{"compound": "CaGe", "system": "(001) thin film, ~8 Å thick, outermost Ca replaced by Gd", "method": "DFT-PBE", "remark": "doubtful", "density of states within about 0.2 eV of the Fermi level [states/eV per atom]": 0.473, "spin polarisation near the Fermi level [%]": 56.40}